DFT results

bare Si(100), with buckled dimers (p(2×2)), surface Si atom (bonded to 3 Si, and to N of the adsorbate; 0.5 Å below the adsorbate-free surface's top heavy atom) beside intact adsorbed N2H4, coverage 0.85 per nm² | r²SCAN+rVV10 (remark: at best metastable, as a reacted form is lower) | min. Si-Si bond distance: 2.35 Å | longest Si–Si bond: 2.41 Å | surface–adsorbate Si–N bond length: 1.94 Å